Calculations on Pd substituting for Pt (10-fold site) in Fe2P-type Pt2Ge (space group P-62m) (5.56% Pd) with optPBE-vdW (remark: doubtful) yield a D(E) averaged from about 0.4 eV below to about 0.4 eV above EF of 0.225 states/eV per atom.
With r²SCANh, we obtain for potassium metaniobate (space group Amm2) a calculated largest energy gap near the Fermi level of 3.281 eV and a calculated energy separation between the highest filled and lowest empty states of 3.281 eV.
Calculations on the (110) surface of Ti8Ta (space group I4/mmm) (6.1 Å film) with optPBE-vdW yield a calculated VBM–CBM gap of 0.00 eV.
With PBEsol+DMFT, we obtain for MgRh2Al (space group Fm-3m) a largest persistent d-electron local moment in the paramagnet of 0.028 Bohr magnetons and an instantaneous d-shell moment (maximum over sites) of 1.069 Bohr magnetons.
With N12, we obtain for La2Cu2Ga(101) (space group P4/mbm) (thickness t = 5.2 Å) (remark: doubtful) a D(E) averaged from about 0.2 eV below to about 0.2 eV above EF of 0.927 states/eV per atom.
With PBEsol, we obtain for titanium digermanide (space group Pnma) a R(589 nm) of 54.87 %, an index of refraction at 589 nm of 4.133, an imaginary part of the refractive index at 589 nm of 3.207, an index of refraction at 193 nm of 1.145 and an imaginary part of the refractive index at 193 nm of 3.077.
With LDA, we obtain for the (11-20) surface of Sc3GeS2 (space group P-3m1) (7.4 Å film) a D(E) averaged from about 0.2 eV below to about 0.2 eV above EF of 0.547 states/eV per atom.
With LDA, we obtain for ZrAu2Al2(100) (space group P4/nmm) (thickness t = 6.1 Å) a calculated VBM–CBM gap of 0.00 eV.
With HSE12, we obtain for Li4SrBi2(10-10) (space group R-3m) (thickness t = 6.9 Å) a calculated VBM–CBM gap of 0.00 eV.
With vdW-DF-C09, we obtain for LaY2Cu(110) (space group P4/mmm) (thickness t = 7.4 Å) (remark: doubtful: it includes the strain energy of another functional's geometry) a surface formation energy of 1.25 J m-2.
Calculations on the (100) surface of ScTaO4 (space group Pmn21) (7.8 Å film) with HSE06 yield an electron affinity χ of 2.36 eV.
Calculations on Sc2VAsO8 (space group I-4m2) with HSE06 yield a crystallographic density Dx of 4.078 g/cc, a mean distance to the closest neighbouring atom of 1.766 Å, a lattice parameter along the a axis of 6.765 Å, a unit cell dimension c of 6.119 Å, a mean bond length at the V site for 4-fold coordination of 1.693 Å and a mean bond length at the As site for 4-fold coordination of 1.686 Å.
Calculations on Ca substituting for Ba in BaSrSi (space group Pnma) (1 in 8) with PBE0 yield a calculated largest energy gap near the Fermi level of 1.010 eV and a calculated energy separation between the highest filled and lowest empty states of 1.010 eV.
With rVV10, we obtain for the point defect Ti_i (q = 0) in TiSn4S10 (space group P-3m1) (45-atom supercell, referenced to the pure elements) a ΔEf of -1.82 eV.
Calculations on KNaSr2Br6 (space group R3) with PET-OMAD-S (machine-learned potential) yield a volume of 35.5 Å³/atom.
Calculations on the point defect Ti_Si (q = 0) (next to 5 Si, 1 Ti, 3 W and 1 Zr) in ZrTiW2Si8 (space group C222) (24-atom supercell, referenced to the pure elements) with PBEsol yield a ΔEf of 0.69 eV.